Simulation summary

| Crystal | Case | Theory | Remark | Result |
|---|---|---|---|---|
| α-cristobalite SiO2(101) with 4.9 single silanols per nm² | band of the bend of OH bonded to Hf (the higher in wavenumber of 2 such; one mode per cell) at the reacting site after the step O-Hf(NEtMe)(OH)2* + H2O → O-Hf(OH)3* + HNEtMe (earlier: Hf(NEtMe)4 binds at O-H and loses NEtMe as HNEtMe, then H2O replaces the grafted group's NEtMe with OH, releasing HNEtMe (twice)), 1.6 nm² cell | DFT-PBEsol | not checked against measurements; the product may have lower forms; less sure, as it couples to atoms that were held; rough, from few k-points | IR intensity per cell summed over both in-plane directions 140 km/mol |
| β-Si3N4(0001) with surface densities of 6.0 nm⁻² for NH2 and 6.0 nm⁻² for NH | band of the antisymmetric Si-N stretch of N bonded to Hf and two Si (one mode per cell) at the reacting site after the step N-HfCl(NH2)2* + NH3 → N-Hf(NH2)3* + HCl (earlier: HfCl4 binds at N-H and loses Cl as HCl, then NH3 replaces the grafted group's Cl with NH2, releasing HCl (twice)), cell covering 1.5 square nanometres | r2SCAN+rVV10 | not checked against measurements; the product may have lower forms | infrared band strength per cell for out-of-plane polarisation 56 km/mol |